{"compound": "spinel Mn₂TiO₄", "space_group": "Fd-3m", "system": "temperature: 300, grain: 50", "method": "Boltzmann equation in r2SCAN+U", "mean width of the phonons, as a share of their frequency, at 300 K by the Boltzmann equation in r2SCAN+U [%]": 2.44, "share of the lattice thermal conductivity that is tunnelling between modes at 300 K by the Boltzmann equation in r2SCAN+U [%]": 5.22}
{"compound": "orthorhombic calcium ruthenium oxide CaRuO₄", "space_group": "Pbcn", "method": "r²SCAN", "theoretical least direct gap [eV]": 0.88}
{"compound": "monoclinic Dy₂BC", "space_group": "C2/m", "method": "r2SCAN with the coupling to phonons", "Sommerfeld coefficient γ in r2SCAN, with any correction for spin-orbit coupling [mJ/(mol K²)]": 5.06}
{"compound": "PtGaO4", "space_group": "I41md", "method": "r²SCAN", "volume [Å³ per atom]": 10.4}